Simulation summary

| Compound | Symmetry | System | Functional | Remark | Result |
|---|---|---|---|---|---|
| NbS | P-6m2 | r2SCAN structure | r²SCAN with spin–orbit coupling + Boltzmann transport with a constant mean free path | the same calculation in r2SCAN missed its lab check | ordinary weak-field Hall coefficient at 295 K (negative if electron-like) (field along a) -0.796 ×10⁻¹⁰ m³/C; ordinary weak-field Hall coefficient at 295 K (negative if electron-like) (field along c) -1.25 ×10⁻¹⁰ m³/C; ordinary weak-field Hall coefficient at 295 K (negative if electron-like) (averaged over directions) -0.949 ×10⁻¹⁰ m³/C |
| Si2H6 adsorbed on Si-terminated NbSi2(10-12) precovered with 5.2 I per nm² | - | cell cross-section 1.53 nm^2 | rev-vdW-DF2 | this method missed its lab check on clean surfaces; the surface itself rearranges; an adsorbed state may be short-lived; it may split as it lands; it binds differently on the clean surface | change in adsorption energy from the clean surface (positive if weaker) 0.54 eV |